Calculated properties

Q: What does r2SCAN give for an O atom (bonded to 1 In, 1 Ga and 1 Zn; 3.24 Å from the defect) at an O vacancy with one H 3.2 Å away (charge -1; as H on metal; the missing O was bonded to 2 In, 1 Ga and 1 Zn; the metals nearest to the vacant site are Ga at 1.5 Å, In at 1.9 Å, In at 2.1 Å, Ga at 3.7 Å and In at 3.8 Å) in amorphous 4:1:1 indium-gallium-zinc oxide (remark: such values missed their lab check; a learned potential made the glass; it may ionize in a larger cell; metals trap two of the electrons, and in HSE06 such forms are almost never as stable as charge +1; includes a lasting rearrangement of the glass)?
A: The nuclear quadrupole coupling constant C_Q of ¹⁷O is 5.57 MHz and the quadrupolar asymmetry is 0.23.

Q: What does r2SCAN give for an O atom (bonded to 2 In, 1 Ga and 1 Zn; 2.60 Å from the defect) at an O vacancy holding one H (charge +1; as H on metal; the missing O was bonded to 1 In and 2 Ga; nearest metals Ga at 1.7 Å, Ga at 2.2 Å, In at 2.3 Å, In at 3.0 Å and Zn at 3.4 Å) in amorphous 2:1:1 indium-gallium-zinc oxide (remark: such values missed their lab check; a learned potential made the glass; the sign means little, as η is near 1)?
A: The nuclear quadrupole coupling constant C_Q of ¹⁷O is -3.19 MHz and the quadrupolar asymmetry is 0.92.

Q: What does r2SCAN give for an O atom (bonded to 2 Ga and 2 Zn; 2.71 Å from the defect) at interstitial H (charge +1; as a hydroxyl; nearest metals Ga at 2.2 Å, Ga at 2.4 Å, Zn at 2.5 Å, In at 3.0 Å and In at 3.0 Å) in amorphous 3:2:1 indium-gallium-zinc oxide (remark: such values missed their lab check; a learned potential made the glass)?
A: The nuclear quadrupole coupling constant C_Q of ¹⁷O is 3.53 MHz and the quadrupolar asymmetry is 0.66.

Task: estimate the HSE06 on r2SCAN geometries result for an O atom (bonded to 3 In at 2.09 to 2.10 Å) in amorphous In-Zn oxide (In:Zn = 5:1) (defect-free, quenched sample 3) (remark: such values missed their lab check; a learned potential made the glass).
Answer: nuclear quadrupole coupling constant C_Q of ¹⁷O 5.40 MHz

Task: estimate the HSE06 on r2SCAN geometries result for an O atom (bonded to 3 Ga; 3.78 Å from the defect) at an O vacancy (charge +2; the missing O was bonded to 3 Ga; nearest metals Ga at 1.4 Å, Ga at 2.2 Å, Ga at 2.4 Å, Ga at 3.4 Å and Ga at 3.5 Å) in amorphous In-Ga oxide (In:Ga = 1:5) (remark: such values missed their lab check; a learned potential made the glass; the structure isn't a minimum in HSE06; includes a lasting rearrangement of the glass).
Answer: nuclear quadrupole coupling constant C_Q of ¹⁷O 5.43 MHz

Q: What does r2SCAN give for an O atom (bonded to 1 Ga and 3 Zn; 3.86 Å from the defect) at an O vacancy holding one H (charge +1; as H on metal; the missing O was bonded to 1 Ga and 2 Zn; nearest metals Zn at 1.7 Å, Zn at 1.9 Å, Ga at 2.4 Å, Zn at 2.8 Å and Zn at 2.8 Å) in amorphous Ga-Zn oxide (Ga:Zn = 1:5) (remark: such values missed their lab check; a learned potential made the glass)?
A: The nuclear quadrupole coupling constant C_Q of ¹⁷O is -3.83 MHz and the quadrupolar asymmetry is 0.47.

Q: What does LAK on r2SCAN geometries give for an O atom (bonded to 4 In; 3.41 Å from the defect) at an O vacancy (charge +2; the missing O was bonded to 2 In and 1 Ga; nearest metals In at 2.0 Å, In at 2.1 Å, Ga at 2.4 Å, In at 2.9 Å and Ga at 3.4 Å) in amorphous indium-gallium oxide (2:1 In:Ga) (remark: such values missed their lab check; a learned potential made the glass; includes a lasting rearrangement of the glass)?
A: The nuclear quadrupole coupling constant C_Q of ¹⁷O is -3.05 MHz.

Q: What does LAK on r2SCAN geometries give for an O atom (bonded to 2 In and 2 Zn; to 1 In and 2 Zn without the defect; 3.02 Å from the defect) at interstitial H (charge -1; as a hydroxyl; nearest metals In at 2.2 Å, In at 2.5 Å, Zn at 2.5 Å, In at 2.9 Å and Zn at 3.2 Å) in amorphous In-Zn oxide (In:Zn = 2:1) (remark: such values missed their lab check; a learned potential made the glass; it may ionize in a larger cell; metals trap two of the electrons, and in HSE06 such forms are almost never as stable as charge +1)?
A: The nuclear quadrupole coupling constant C_Q of ¹⁷O is -3.14 MHz.